Simulation summary

* LiLa2NbO6 [P21/c], (10-2) surface: DFT (r2SCAN) surface energy σ 0.95 J/m²
* NaCu2PSe4 [I-42m]: DFT (r2SCAN) modulus of elasticity in shear 16 GPa, Young's modulus 43 GPa
* Y3GeTe2 [Immm]: r2SCAN+rVV10 average volume per atom 28.0 Å³/atom
* Pt2AuZn4 [R-3m]: DFT (r2SCAN) average volume per atom 15.7 Å³/atom
* Ti5O2 [C2/m]: r2SCAN with spin-orbit coupling E_inv (r2SCAN, negative for inverted bands) -0.08 eV
* HfNi2Si3 [I4/mmm], (001) surface, spin polarisation off: DFT (r2SCAN) work function Φ 4.47 eV
* CoIn2Ga6 [Fm-3m]: DFT (r2SCAN) E_form 0.07 eV/atom
* Tl2SnTeSe4 [I4/mcm], (110) surface: r2SCAN+rVV10 surface energy σ 0.31 J/m²